DFT results

defect complex of an oxygen vacancy and an added hydrogen atom near the a-Al2O3/a-In3GaZn2O8 heterointerface, 2.6 Å into the a-In3GaZn2O8 from interface 1 / DFT-HSE06 (remark: one site in one model; one charge is only metastable; the glass itself may hold the carrier; the passivant doesn't stay bonded at the defect; includes a wider rearrangement of the stack; its depth differs with its charge; this method missed its lab check) / trap energy ET − EV for the +3/+1 transition, with respect to the a-In3GaZn2O8 valence band: 2.36 eV